{"compound": "HfO2", "space_group": "#29", "system": "vacancy on the O sublattice (VO), charge -1, spin 1/2, on the O site with 4 Hf at a mean 2.18 Å, about C1 symmetry", "method": "PBEsol on HSE06 geometries", "remark": "the electron may be partly the host's own", "net spin on all the Hf atoms [electrons]": 0.69, "net spin on all the O atoms [electrons]": 0.31}
{"compound": "gas-phase reaction Si2Cl6 + H2O → SiCl3(OH) + SiHCl3", "method": "CCSD(T)//PBE0-D3(BJ)", "remark": "not checked against measurements", "reaction enthalpy at 298 K [kJ/mol]": -112.1}
{"compound": "bare Si(100) p(2×2) surface with tilted dimers", "system": "C atom (bonded to 3 H and Pt; C-Pt 2.03 Å; one of 2 alike) of intact adsorbed Pt(MeCp)Me3, coverage 0.85 per nm²", "method": "r2SCAN ΔSCF on r2SCAN+rVV10 geometries", "remark": "not checked against measurements; partly dissociated, with a bond stretched by over 18%; at best metastable, as a reacted form is lower", "initial-state part of the C 1s shift (relative to C bonded to 3 H and Pt in gaseous Pt(MeCp)Me3) [eV]": 1.65}
{"compound": "4H-SiC(000-1) with single-bilayer steps and hydrogen passivation everywhere but the reaction site", "system": "reaction Cl* + H* → HCl(g) (recombinative desorption) at an atom of a step's edge and a top atom bonded to it (Si-Cl and C-H), 2.62 nm² cell", "method": "transition-state theory on HSE06-D3(BJ)//r2SCAN+rVV10", "remark": "r2SCAN+rVV10 missed its lab check on barriers; the products lie above the transition state; the saddle may be that of another motion", "log10 of the rate constant of crossing the barrier in s⁻¹ (1100 °C)": 1.8, "log10 of the rate constant of crossing the barrier in s⁻¹ (1350 °C)": 3.9, "log10 of the rate constant of crossing the barrier in s⁻¹ (1600 °C)": 5.5}
{"compound": "a-InZnO (In:Zn = 5:1)", "system": "In atom (neighbours O at 2.09, 2.13, 2.18, 2.25 and 2.32 Å; nearest metal Zn at 3.34 Å; 2.73 Å from the defect) at an O vacancy (charge +2; the missing O was bonded to 4 In and 1 Zn; nearest metals Zn at 2.2 Å, In at 2.5 Å, In at 2.6 Å, In at 2.7 Å and In at 2.8 Å)", "method": "r2SCAN ΔSCF", "remark": "not checked against measurements; a learned potential made the glass; without the cell's charged background, about 0.2 eV higher per unit of positive charge", "core-level In 3d binding-energy shift (relative to its element's mean in the defect-free film) [eV]": 0.46}
{"compound": "gaseous NbF2Cl3", "system": "name: trichlorodifluoroniobium", "method": "ωB97M-V without VV10//ωB97X-D3(BJ)", "dipole moment [D]": 0.01}
{"compound": "the gas-phase dissociation Rh(iPr-amd)(CO)⁻ → Rh(CO) + iPr-amd⁻", "system": "iPr-amd: N,N'-diisopropylacetamidinato", "method": "ωB97M-V//ωB97X-D3(BJ)", "remark": "not checked against measurements", "dissociation energy at 0 K [eV]": 2.38}
{"compound": "w-AlN:La with La at 8.33% of cation sites, filling adjacent (0001) cation layers successively", "system": "stress-free, Al44La4N48 cell", "method": "r2SCAN+rVV10", "remark": "this method missed its lab check", "optical permittivity perpendicular to c": 4.79, "optical permittivity along c": 4.79}